Task: estimate the PBEsol result for FeCoRh$_4$Ga$_2$ (P4/mmm).
Answer: resistivity ρ at 300 K 6.5 μΩ cm